ωB97M-V//ωB97X-D3(BJ) gives dissociative electron attachment to gas-phase WO yielding O⁻ and W (remark: not checked against measurements; includes a large, rough spin-orbit shift; a ground state's spin is unsure) a thermochemical threshold energy at 0 K of 5.84 eV.
DFT-r2SCAN predicts that a substitutional antimony impurity at the silicon site (Sb_Si) in β-silicon nitride (μ_tot(q = +1) = 0 μB, μ_tot(q = 0) = 1 μB) (remark: one charge is never the lowest (negative U); this method missed its lab check) has a transition level above valence band (+1/0) of 2.69 eV and a transition level below conduction band (+1/0) of 2.30 eV.
rev-vdW-DF2//r2SCAN+rVV10 predicts that the reaction BuSH → C4H9* + S* + H* (in which further bonds part too; BuSH = butanethiol) on W (110), bare (1.13 nm² supercell) (remark: not checked against measurements; other bonds change too) has a reaction energy (from the separated reactants to the adsorbed products, with the surface annealed) of -4.87 eV.
RPBE ΔSCF on r2SCAN+rVV10 geometries predicts that a surface Al atom (bonded to 9 Al, and to P of the adsorbate; 0.2 Å above the adsorbate-free surface's top heavy atom) beside intact adsorbed PH3 on bare (111)-oriented aluminum surface (at a coverage of 0.91/nm²) (remark: its lab check passed, but had no case like this) has a core-level Al 2p3/2 binding energy (from the Fermi level, calibrated to one measured line) of 72.94 eV and a core-level Al 2p3/2 binding-energy shift (relative to the substrate's own line) of 0.30 eV.